First-principles data

Crystal  Case  Functional  Remark  Result
otherwise H-covered Si(001)-2×1 with rebonded SB steps  reaction NH3(g) → NH2* + H* (dissociative adsorption) at the two atoms of the upper terrace's last dimer (bare Si and bare Si), 4.73 nm² cell  HSE06-D3(BJ)//r2SCAN+rVV10 with a CCSD(T) cluster correction  r2SCAN+rVV10 missed its lab check on barriers  activation energy from the adsorbed state 0.88 eV; transition-state energy relative to the separated reactants -0.24 eV; reverse barrier 1.98 eV
Nb(110) whose terrace holds 3.3 F atoms per nm²  etch step *NbOF + *F → NbOF2(g) (the Nb is an adatom, and takes F from the terrace), surface area of 1.23 nm² per cell  RPBE//r2SCAN+rVV10  not checked against measurements; a higher saddle may lie on the way; its electronic state is in doubt  activation energy 0.37 eV
α-cristobalite SiO$_{2}$(101) surface with a single-silanol density of 4.9 nm⁻²  reaction O-H* + Si2Cl6 → O-Si(SiCl3)Cl2* + HCl (first ligand exchange; SiCl3 = trichlorosilyl), A = 1.63 nm² per surface cell  ωB97M-V//r2SCAN+rVV10  r2SCAN+rVV10 missed its lab check on barriers  activation energy from the adsorbed state 0.80 eV; transition-state energy relative to the separated reactants 0.14 eV; E$_{b}$,rev referenced to the adsorbed products 0.97 eV; overall activation energy, largest rise from any state to a later one, with desorption included 0.80 eV
fluorinated anatase TiO2(101), with 5.2 terminal F and 5.2 bridging F per nm²  etch step *TiF2 + *O + HF(g) + H2O(g) → *TiF2-F + *O-H + H2O(g) (HF splitting its H-F bond over TiF2 and O, with H2O as the proton's relay), surface area of 1.16 nm² per cell  HSE06-D3(BJ)//r2SCAN+rVV10  not checked against measurements; a higher saddle may lie on the way; the saddle covers only a later part of the step  activation energy from the adsorbed state 0.76 eV; transition-state energy relative to the separated reactants 0.09 eV; overall energy barrier, desorption included (largest energy rise from any state to any later state) 1.42 eV
amorphous TiSi$_{2}$O$_{6}$ network  reaction Ti-O + H2O → Ti-OH + H-O of one molecule with one Ti-O bond, scission of one typical 1.8 Å bond, first shell of attacked Ti: 5 O, of departing O: 1 Si + 1 Ti, O-centered angle involving this bond 123°  r2SCAN on r2SCAN+rVV10 geometries  barely checked against measurements; a learned potential made the glass; other bonds change too; probably about 0.2 eV too low, to judge by coupled cluster on molecules; the search is unsure in glasses with a metal; includes the molecule's move from another atom, where it may react more easily; the attacked bond doesn't fully break; a higher saddle may lie on the way  reaction barrier measured from the molecule's most stable state beside the bond 1.20 eV
Co(0001) (clean surface)  reaction BuPO3H2 → C4H10O3P* + H* (by C-H scission; BuPO3H2 = butylphosphonic acid), A = 1.47 nm² per cell  r2SCAN+rVV10  this method missed its lab check on barriers  activation barrier from the adsorbed state 1.23 eV; transition-state energy relative to the separated reactants -0.52 eV
bare monoclinic HfO2(-111)  reaction HfCp(NMe2)3 → Hf(C5H5)(NMe2)2* + NMe2* (dissociative adsorption), 1.31 nm² cell  ωB97M-V//r2SCAN+rVV10  r2SCAN+rVV10 missed its lab check on barriers; a higher saddle may lie on the way; a more strongly bound state lies off this path; the saddle covers only a later part of the step; the saddle may be that of another motion  activation energy from the adsorbed state 0.96 eV; overall kinetic barrier (largest cumulative energy climb between any state and a later one) 0.96 eV
hydroxylated monoclinic ZrO2(-111), with 4.5 bridging OH per nm²  reaction RuCpEt(CO)2 → Ru(C5H5)(CO)2* + Et* (RuCpEt(CO)2 = dicarbonyl(cyclopentadienyl)(ethyl)ruthenium), 1.33 nm² cell  optB88-vdW//r2SCAN+rVV10  r2SCAN+rVV10 missed its lab check on barriers; a higher saddle may lie on the way; a lower path may exist; the saddle covers only part of the step  activation barrier from the adsorbed state 1.91 eV; transition-state energy relative to the separated reactants 0.96 eV